Calculated properties

Formula, Space group, Theory, "Energy lowering from the trial's own spin structure to the most stable one found, whether collinear or non-collinear [meV per magnetic atom]", non-collinear energy gain ΔE at fixed cell and atomic positions [meV per magnetic atom], Energy lowering from the most stable collinear to a non-collinear spin structure [meV per magnetic atom], Energy gain of noncoplanar order over the lowest coplanar or collinear state [meV per magnetic atom], Stabilization energy of the lowest collinear or noncollinear state relative to the ferromagnet [meV per magnetic atom], Magnetisation with non-collinear order allowed [T]
Cu3O2(BO3), P21/c, r²SCAN+U, 0.0, 0.0, 0.0, 0.0, 9, 0.00